Formula, Case, Functional, Remark, Quadrupole coupling C_Q of ²H [MHz], Field-gradient asymmetry η
a-InGaZnO4 (cooling rate 3 K/ps), "H atom (of a hydroxyl; nearest O at 0.993 and 1.71 Å; its O has Ga at 1.97 Å (which has 4 O), In at 2.23 Å (5 O), In at 2.58 Å (6 O)) at interstitial H (charge -1; as a hydroxyl; nearest metals Ga at 2.3 Å, Ga at 2.5 Å, In at 2.7 Å, In at 2.9 Å and Ga at 2.9 Å)", r2SCAN, "such values missed their lab check, which had only other elements; a learned potential made the glass; it may ionize in a larger cell; metals trap two of the electrons, and in HSE06 such forms are almost never as stable as charge +1; includes a lasting rearrangement of the glass", 0.214, 0.08